When a neutral titanium antisite on the niobium site (Ti(Nb)) (next to 2 Cu, 8 Nb and 4 Ti) in CuNb2Ti [P4mm, #99] (32-atom simulation cell, with respect to the elemental phases) is calculated with DFT-PBEsol, the energy of formation is 0.14 eV.